DFT results

r²SCAN, from the optical spectrum predicts that rhombohedral Cu2SCl [R3m] has a plasma frequency ωp of the free electrons of 3.16 eV.